When calcium titanate in R-3 is calculated with r2SCAN meta-GGA, the density is 3.73 g/cm³, the energy above competing phases is 49 meV/atom and the cohesive energy is 6.46 eV/atom. As measured, CaTiO3 (Pnma) has a density of 4.1 g/cm³ (293 K).